First-principles data

We ran PBE0-D3(BJ)//ωB97X-D3(BJ) on dissociative electron capture by gaseous Si2Br6 to give SiBr3SiBr2 + Br⁻ (parent molecule: hexabromodisilane) (remark: not checked against measurements) and found that its thermochemical threshold at 0 K is 0.44 eV.
We ran CCSD(T)//ωB97X-D3(BJ) on the gas-phase dissociative ionization e⁻ + tBuOH → CH3C(CH2)(CH3)OH + H⁺ + 2 e⁻ (parent molecule: tert-butanol) and found that its thermochemical threshold at 0 K is 17.95 eV.
We ran ωB97M-V//ωB97X-D3(BJ) on the gas-phase electron-impact dissociative ionization e + ZrFCl → ZrCl⁺ + F + 2e (remark: not checked against measurements) and found that its thermochemical threshold at 0 K is 13.35 eV.
We ran ωB97M-V//ωB97X-D3(BJ) on the gas-phase dissociative ionization e⁻ + Ti(OiPr)3 → Ti(OiPr)2 + OiPr⁺ (rearranged) + 2 e⁻ (remark: not checked against measurements) and found that its thermochemical threshold at 0 K is 10.22 eV.
We ran CCSD(T)//ωB97X-D3(BJ) on the gas-phase ion-pair formation e⁻ + InH(NEtMe) → InH⁻ + NEtMe⁺ (rearranged) + e⁻ (remark: not checked against measurements) and found that its thermochemical threshold at 0 K is 6.03 eV.
When the gas-phase dissociative electron attachment e⁻ + InClI2 → InClI + I⁻ is calculated with ωB97M-V//ωB97X-D3(BJ) (remark: not checked against measurements), the thermochemical threshold at 0 K is -0.40 eV.
We ran B2GP-PLYP-D3(BJ)//ωB97X-D3(BJ) on the gas-phase dissociative electron attachment e⁻ + TiF2(NH3) → TiF(NH3)⁻ + F (remark: not checked against measurements; spin-contaminated) and found that its thermochemical threshold at 0 K is 6.21 eV.
When the gas-phase dissociative ionization e⁻ + Rh(allyl)(CO) → Rh(CO)⁺ + allyl + 2 e⁻ is calculated with CCSD(T)//ωB97X-D3(BJ) (remark: not checked against measurements; a large triples correction), the thermochemical threshold at 0 K is 10.92 eV.
We ran B2GP-PLYP-D3(BJ)//ωB97X-D3(BJ) on the gas-phase electron-impact dissociative ionization e + RuOF2 → RuOF⁺ + F + 2e (remark: not checked against measurements) and found that its thermochemical threshold at 0 K is 13.21 eV.
We ran ωB97M-V//ωB97X-D3(BJ) on the gas-phase dissociative electron attachment e⁻ + SnMe(OH)3 → Sn(OH)3⁻ + CH3 (remark: not checked against measurements) and found that its thermochemical threshold at 0 K is -0.06 eV.
We ran PBE0-D3(BJ)//ωB97X-D3(BJ) on the gas-phase ion-pair formation e⁻ + BCl2(OSiMe3) → BCl2⁺ + OSiMe3⁻ + e⁻ (remark: not checked against measurements) and found that its thermochemical threshold at 0 K is 11.01 eV.
When the gas-phase electron-impact dissociative ionization SbHCl + e⁻ → H⁺ + SbCl + 2e⁻ is calculated with r²SCAN-D4//ωB97X-D3(BJ) (remark: not checked against measurements), the thermochemical threshold at 0 K is 16.09 eV.
We ran ωB97M-V//ωB97X-D3(BJ) on the gas-phase dissociative electron attachment e⁻ + PH(tBu) → P(tBu) + H⁻ (remark: not checked against measurements) and found that its thermochemical threshold at 0 K is 2.52 eV.
We ran PBE0-D3(BJ)//ωB97X-D3(BJ) on dissociative electron capture by gaseous IrOCl3 to give IrOCl2 + Cl⁻ (remark: not checked against measurements) and found that its thermochemical threshold at 0 K is -1.42 eV.
We ran r²SCAN-D4//ωB97X-D3(BJ) on the gas-phase electron-impact dissociative ionization e + ZrHF3 → ZrHF2⁺ + F + 2e (remark: not checked against measurements) and found that its thermochemical threshold at 0 K is 14.51 eV.
When the gas-phase ion-pair formation e⁻ + HOI → IO⁺ + H⁻ + e⁻ is calculated with PBE0-D3(BJ)//ωB97X-D3(BJ) (remark: not checked against measurements), the thermochemical threshold at 0 K is 13.13 eV.
We ran CCSD(T)//ωB97X-D3(BJ) on the gas-phase electron-impact dissociative ionization COBr2 + e⁻ → O⁺ + CBr2 + 2e⁻ (remark: not checked against measurements) and found that its thermochemical threshold at 0 K is 20.68 eV.
When the gas-phase dissociative ionization e⁻ + SbMe2(NHMe) → SbMe2 + NHMe⁺ (rearranged) + 2 e⁻ is calculated with CCSD(T)//ωB97X-D3(BJ) (remark: not checked against measurements), the thermochemical threshold at 0 K is 8.49 eV.
We ran PBE0-D3(BJ)//ωB97X-D3(BJ) on the gas-phase dissociative electron attachment e⁻ + nPrOH → nPr + OH⁻ (parent molecule: 1-propanol) (remark: not checked against measurements) and found that its thermochemical threshold at 0 K is 2.27 eV.
When the gas-phase dissociative ionization e⁻ + Ru(allyl)Br(CO) → RuBr(CO) + allyl⁺ + 2 e⁻ is calculated with r²SCAN-D4//ωB97X-D3(BJ) (remark: not checked against measurements; a ground state's spin is unsure), the thermochemical threshold at 0 K is 11.65 eV.
We ran B2GP-PLYP-D3(BJ)//ωB97X-D3(BJ) on the reaction SnCl3(NH2)(g) + e⁻ → SnCl3⁺(g) + NH2(g) + 2e⁻ (remark: not checked against measurements) and found that its thermochemical threshold at 0 K is 11.66 eV.
We ran B2GP-PLYP-D3(BJ)//ωB97X-D3(BJ) on the gas-phase ion-pair formation e⁻ + GeMe2Br2 → GeMe2Br⁺ + Br⁻ + e⁻ (remark: not checked against measurements) and found that its thermochemical threshold at 0 K is 7.24 eV.
When the electron-induced breakup of a free ZrCl3(OCH2CF3) molecule into structurally rearranged ZrCl2(OCH2CF3)⁺, a neutral chlorine atom and 2 outgoing electrons is calculated with PBE0-D3(BJ)//ωB97X-D3(BJ) (remark: not checked against measurements), the thermochemical threshold at 0 K is 11.80 eV.
When the gas-phase dissociative ionization e⁻ + ZnEt(nBu) → Zn(nBu) + C2H5⁺ + 2 e⁻ is calculated with PBE0-D3(BJ)//ωB97X-D3(BJ) (remark: not checked against measurements), the thermochemical threshold at 0 K is 10.87 eV.